According to r2SCAN+rVV10, CsNdZnTe3 (Cmcm) has a mass density of 5.39 g cm⁻³ and a decomposition energy ΔEd (compound minus competing phases) of -7 meV atom⁻¹. Experimentally, it has a density of 5.45 g/cm³ (orthorhombic, 153 K, calculated from X-ray cell).
According to vdW-DF3-opt2, Na3ScTiS5 (Cm) has a mass density of 2.77 g cm⁻³ and a decomposition energy ΔEd (compound minus competing phases) of 35 meV atom⁻¹.
According to GGA-PBE, Ta2RuOs (I4/mmm) has a mass density of 16.82 g cm⁻³, an energy of cohesion of 8.15 eV atom⁻¹ and a DOS at EF of 0.93 per eV per atom.
According to r2SCAN+rVV10, Fe5Nb2O12 (R3) has a mass density of 5.24 g cm⁻³, an energy of cohesion of 5.90 eV atom⁻¹ and a DOS at EF of 0.318 per eV per atom.
According to r²SCAN, K2MgFeH6 (Fm-3m) has a mass density of 2.53 g cm⁻³, a decomposition energy ΔEd (compound minus competing phases) of 123 meV atom⁻¹ and an energy of cohesion of 2.36 eV atom⁻¹.
According to r2SCAN+U, RbNiFeF7 (Pc) has a mass density of 4.04 g cm⁻³ and a decomposition energy ΔEd (compound minus competing phases) of 50 meV atom⁻¹.
According to GGA-PBE, Cd2Au2I5Br (F222) has a mass density of 1.62 g cm⁻³, a decomposition energy ΔEd (compound minus competing phases) of 22 meV atom⁻¹ and an energy of cohesion of 1.97 eV atom⁻¹.
At the r²SCAN level, CaHfN2 (R-3m) shows a mass density of 7.88 g cm⁻³ and an energy of cohesion of 6.32 eV atom⁻¹.
At the LAK level, KBeP (P-6m2) shows a mass density of 2.11 g cm⁻³ and a decomposition energy ΔEd (compound minus competing phases) of 37 meV atom⁻¹.
At the GGA-PBE level, Li3Cu5Hf2S8 (P-42m) shows a mass density of 4.35 g cm⁻³ and an energy of cohesion of 4.24 eV atom⁻¹.
According to r2SCAN+D4, (S2N2)(SF2)2 (C2/m) has a mass density of 1.93 g cm⁻³.
At the r2SCAN+rVV10 level, Co2S2BrCl (Pmm2) shows a mass density of 4.42 g cm⁻³, a decomposition energy ΔEd (compound minus competing phases) of 74 meV atom⁻¹ and an energy of cohesion of 3.76 eV atom⁻¹.
At the r2SCAN+rVV10 level, Sc2SnF8 (Cmc21) shows a mass density of 3.31 g cm⁻³, a decomposition energy ΔEd (compound minus competing phases) of 30 meV atom⁻¹ and an energy of cohesion of 5.47 eV atom⁻¹.
At the r²SCAN level, Ni3Fe3Se8 (R-3m) shows a mass density of 5.99 g cm⁻³, an energy of cohesion of 3.81 eV atom⁻¹ and a DOS at EF of 0.35 per eV per atom.
At the r²SCAN level, KNb2CTe2 (P-3m1) shows a mass density of 6.41 g cm⁻³, a decomposition energy ΔEd (compound minus competing phases) of 229 meV atom⁻¹, an energy of cohesion of 4.89 eV atom⁻¹ and a DOS at EF of 0.32 per eV per atom.
According to r2SCAN+rVV10, RbCaBr3 (Pm-3m) has a mass density of 3.40 g cm⁻³, a decomposition energy ΔEd (compound minus competing phases) of 40 meV atom⁻¹ and an energy of cohesion of 3.68 eV atom⁻¹.
According to r²SCAN, Na2HgSnS4 (I-42m) has a mass density of 3.80 g cm⁻³ and an energy of cohesion of 2.99 eV atom⁻¹.
According to r²SCAN, ZrV2Ga4 (I4/mmm) has a mass density of 7.34 g cm⁻³ and a DOS at EF of 0.28 per eV per atom.
At the r2SCAN+D4 level, P4Se3S3Br6 (R3) shows a mass density of 2.93 g cm⁻³ and a decomposition energy ΔEd (compound minus competing phases) of 23 meV atom⁻¹.
At the r²SCAN level, ScNbF6 (Fm-3m) shows a mass density of 3.05 g cm⁻³, a decomposition energy ΔEd (compound minus competing phases) of 91 meV atom⁻¹ and an energy of cohesion of 5.56 eV atom⁻¹.
At the GGA-PBE level, MgH2P2O5 (I41) shows a mass density of 0.88 g cm⁻³ and an energy of cohesion of 4.68 eV atom⁻¹.
According to r²SCAN, Mg3SiS4Br2 (Pnma) has a mass density of 2.97 g cm⁻³, a decomposition energy ΔEd (compound minus competing phases) of 17 meV atom⁻¹ and an energy of cohesion of 3.85 eV atom⁻¹.
At the r²SCAN level, Fe3B2 (P4/mbm) shows a mass density of 7.11 g cm⁻³, a decomposition energy ΔEd (compound minus competing phases) of -2 meV atom⁻¹, an energy of cohesion of 5.53 eV atom⁻¹ and a DOS at EF of 0.43 per eV per atom.
At the r²SCAN level, Ba2HfReO6 (Fm-3m) (treated as non-magnetic) shows a mass density of 8.90 g cm⁻³, an energy of cohesion of 6.40 eV atom⁻¹ and a DOS at EF of 0.661 per eV per atom.